{"formula": "ZnSnO2", "sg": "P4mm", "xc": "SevenNet-l3i5+D3(BJ) (machine-learned potential)", "remark": "doubtful: the cell is unstable against strain in DFT", "elastic constant C11 [GPa]": 98.25, "elastic constant C12 [GPa]": 75.38, "elastic constant C13 [GPa]": 7.91, "elastic constant C33 [GPa]": 16.00, "elastic constant C44 [GPa]": -4.05}
{"formula": "Ta", "sg": "Fm-3m", "xc": "DFT-LDA", "remark": "doubtful: the cell is unstable against strain in DFT", "elastic constant C11 [GPa]": 88.72, "elastic constant C12 [GPa]": 272.5, "elastic constant C44 [GPa]": 30.60}
{"formula": "Zn2BaPAs", "sg": "P4mm", "xc": "PET-MAD-S 1.6 (machine-learned potential)", "elastic constant C11 [GPa]": 82.73, "elastic constant C12 [GPa]": 17.73, "elastic constant C13 [GPa]": 31.11, "elastic constant C33 [GPa]": 78.35, "elastic constant C44 [GPa]": -28.72}
{"formula": "SnNi2LaSi", "sg": "I4mm", "xc": "PET-OMat-S (machine-learned potential)", "elastic constant C11 [GPa]": 151.3, "elastic constant C12 [GPa]": 66.22, "elastic constant C13 [GPa]": 83.99, "elastic constant C33 [GPa]": 120.7, "elastic constant C44 [GPa]": -125.5}